DFT results

[detailed balance with unit sticking on rev-vdW-DF2] cyclo[CH2CH2CH2CHCH] adsorbed on Al/Cu-terminated η2-CuAl(001) (axes b < c < a) (remark: this method missed its lab check on binding energies): lg(k_des/s⁻¹) at T = 200 °C = 4.3, lg(k_des/s⁻¹) at T = 300 °C = 6.6, lg(k_des/s⁻¹) at T = 400 °C = 8.2
[detailed balance with unit sticking on RPBE//rev-vdW-DF2] cyclo[C(CO)CHCHCHCH] adsorbed on Ir(100) (remark: the same calculation in rev-vdW-DF2 missed its lab check on binding energies): lg(k_des/s⁻¹) at T = 200 °C = -6.4, lg(k_des/s⁻¹) at T = 300 °C = -2.0, lg(k_des/s⁻¹) at T = 400 °C = 1.0
[detailed balance with unit sticking on optB88-vdW//rev-vdW-DF2] Al(EtCp)(N(CH3)2)2* on Al/Ru-terminated RuAl(110) (remark: the same calculation in rev-vdW-DF2 missed its lab check on binding energies; an adsorbate's ring lies on the surface, and has nearly left its metal): lg(k_des/s⁻¹) at T = 200 °C = -19.9, lg(k_des/s⁻¹) at T = 300 °C = -12.4, lg(k_des/s⁻¹) at T = 400 °C = -7.2